First-principles data

## Al(CH₃)F* dissociation into AlF* and CH₃* on Rh(111)
harmonic transition-state theory on optB88-vdW//rev-vdW-DF2 results
remark: the same calculation in rev-vdW-DF2 missed its lab check on barriers
log10(kf/s⁻¹) at 200 °C: 12.1
log10(kf/s⁻¹) at 300 °C: 12.1
log10(kf/s⁻¹) at 400 °C: 12.2
base-10 logarithm of the per-site reverse rate constant in s⁻¹ at 300 °C and unit coverages: 11.2

## elementary step Mo(CH₂CHCHCH₂)* + O* → Mo(CH₂CHCCH₂)* + OH* on Mo(110)
harmonic transition-state theory on rev-vdW-DF2 results
remark: this method missed its lab check on barriers
log10 of the forward rate constant in s⁻¹ at 200 °C, per site at unit coverages: -4.4
log10 of the forward rate constant in s⁻¹ at 300 °C, per site at unit coverages: -1.2
log10 of the forward rate constant in s⁻¹ at 400 °C, per site at unit coverages: 1.0

## bond scission of adsorbed RuH₂(PF₃) that gives RuH₂* and PF₃* on the Al-terminated (100) surface of RuAl
harmonic transition-state theory on rev-vdW-DF2 results
remark: this method missed its lab check on barriers
log10(kf/s⁻¹) at 200 °C: -4.3
log10(kf/s⁻¹) at 300 °C: -1.1
log10(kf/s⁻¹) at 400 °C: 1.1

## cyclo[C(C(C)(CH))CCC(CH₃)(O)CHCH]_ad + O_ad → cyclo[C(C(C)₂)CCC(CH₃)(O)CHCH]_ad + OH_ad on the (101̄1) surface of Ru
harmonic transition-state theory on RPBE//rev-vdW-DF2 results
log10 of the forward rate constant in s⁻¹ at 200 °C, per site at unit coverages: -5.9
log10 of the forward rate constant in s⁻¹ at 300 °C, per site at unit coverages: -2.5
log10 of the forward rate constant in s⁻¹ at 400 °C, per site at unit coverages: -0.2
base-10 logarithm of the per-site reverse rate constant in s⁻¹ at 300 °C and unit coverages: 4.6